Calculated properties

| formula | space group | case | method | remark | result |
|---|---|---|---|---|---|
| hexagonal AlN (aluminium nitride) | P6_3mc | decohesion at a (10-10) layer of silicon atoms substituting for aluminum, wurtzite, 1.62 Si atoms/nm² (1 per 4 primitive surface cells), charge-neutral supercell, cleaved across an interlayer spacing of 1.79 Å, both faces terminated by Al and N | r²SCAN+rVV10 on r²SCAN geometries | not checked against measurements; may depend on the slab's thickness | change in relaxed cleavage energy per silicon atom (energy of segregation from the crystal to the cleaved surface, negative means embrittlement) -2.81 eV; relaxed (W_sep − W_sep,pure)/W_sep,pure -13.9 %; energy per unit cross-sectional area to cleave into two relaxed surfaces 4.51 J m-2 |
| vapor-phase conversion of Al(C2H5)Cl2 and Zn(C2H5)2 into Al(C2H5)2Cl and Zn(C2H5)Cl by exchange of ligands | - | - | ωB97M-V//ωB97X-D3(BJ) | not checked against measurements | ΔHr(T = 298 K) -5.9 kJ/mol; Gibbs free energy of reaction at 100 °C and 1 bar -1.9 kJ/mol; Gibbs free energy of reaction at 200 °C and 1 bar -0.8 kJ/mol; Gibbs free energy of reaction at 300 °C and 1 bar 0.4 kJ/mol; Gibbs free energy of reaction at 400 °C and 1 bar 1.5 kJ/mol |
| α-In2Se3-type monolayer Ga2SeTe2 (Te-Ga-Se-Ga-Te, bottom to top) | - | in a form with both metals fourfold, on the polar form's lattice | r2SCAN | not checked against measurements; the gap closes away from the polar form, so it's sensitive to the k-mesh; the polar form is unstable | energy relative to the polar form -135.68 meV per 5-atom cell |
| orthorhombic TiSi (titanium monosilicide) | Pnma | bound Br–vacancy pair, with the vacancy on the Ti site, | r²SCAN+rVV10 on rescaled r²SCAN geometries | not checked against measurements; the lowest interstitial has a host atom off its site, which may take a high barrier to reach; in the undisturbed crystal it would dissolve less, bind to vacancies more strongly and perhaps move faster; the small cell strains the interstitial, raising its energy | log10 of the vacancy concentration per host atom required to trap 50% of the Br at 100 °C -65.0; log10 of the vacancy concentration per host atom required to trap 50% of the Br at 400 °C -36.0; log10 of the vacancy concentration per host atom required to trap 50% of the Br at 800 °C -22.6 |